Computed values

Ta$_{3}$Mo$_{3}$C$_{5}$N [#3] by r2SCAN → volume 11 Å³/atom
YTe$_{2}$ [#129] by r2SCAN → volume 29 Å³/atom
Nb$_{4}$V$_{2}$Mo$_{3}$ [#164] by r2SCAN → volume 16 Å³/atom
AuCu$_{2}$Zn [#22] by OFR2 → volume 13 Å³/atom
Nb8SeS3 [I4mm] by rVV10 → volume 18 Å³/atom
Pb$_{2}$Cd$_{2}$Sn$_{4}$Te$_{7}$S [#8] by PBEsol → volume 30 Å³/atom
Y$_{6}$C$_{2}$N [#12] by PBEsol → volume 22 Å³/atom
AgBSe$_{2}$ [#122] by HSE06 → volume 19 Å³/atom
Nb$_{6}$Mo$_{5}$Ge [#71] by r2SCAN → volume 17 Å³/atom
CaMgTi$_{4}$O$_{8}$ [#38] by SevenNet-l3i5 (machine-learned potential) → volume 10 Å³/atom
Ir$_{3}$Co [#187] by PBEsol → volume 13 Å³/atom
Nb$_{6}$Mo$_{5}$Co [#71] by r2SCAN → volume 16 Å³/atom